{"formula": "Ba2SrTiAl2O9", "sg": "P-3m1", "xc": "r2SCAN meta-GGA", "mixing energy relative to Sr3TiAl2O9 and Ba3TiAl2O9 in the P-3m1 structure [meV per atom]": 6.297}